Computed values

According to HSE06, CuZn2GaS4 (I-42m) (temperature: 300) has a maximum directional lattice thermal conductivity κ_lat at room temperature (BTE with HSE06 force constants) of 15.42 W/(m K), a HSE06-BTE average κ_lat at room temperature with no isotope scattering of 14.92 W/(m K), a HSE06-BTE ratio of four-phonon to total scattering for heat-conducting modes at room temperature of 14.8 %, a phonon MFP at 50% of cumulative κL at room temperature from the HSE06 Boltzmann transport equation of 291.3 nm, a κph(300 K) along a from HSE06 Boltzmann transport calculations of 14.38 W/(m K) and a κ_lat along the b axis at room temperature from the phonon Boltzmann equation in HSE06 of 14.38 W/(m K).